At the HSE06 hybrid DFT level, weberite-type Sm3TaO7 [Cmcm, No. 63] shows an E_f of -3.5 eV per atom.

According to r2SCAN meta-GGA, zirconium niobium carbide (Zr2NbC2) [C2/m, No. 12] has an E_f of -0.8 eV per atom.